compound	symmetry	case	method	result
Cu$_{2}$GeO$_{4}$	I$\bar{4}$2m	on the lattice of Cu2SiO4	r²SCAN+rVV10	density of states within about 0.2 eV of the Fermi level 0.541 states/eV per atom
vanadium tin selenide (VSnSe$_{4}$)	-	atomically thin sheet	WC	density of states within about 0.2 eV of the Fermi level 0.450 states/eV per atom; largest spin moment on one atom 0.649 μB
Pt2Sn3	P63/mmc	-	DFT-PBEsol	density of states within about 0.2 eV of the Fermi level 0.334 states/eV per atom; shear modulus (Hill average) 32.83 GPa; Young's modulus (Hill average) 90.22 GPa; elastic constant C11 164.8 GPa; elastic constant C12 108.6 GPa; elastic constant C13 80.60 GPa
SrPt$_{2}$ intermetallic	Fd$\bar{3}$m	-	DFT-PBEsol	density of states within about 0.2 eV of the Fermi level 0.694 states/eV per atom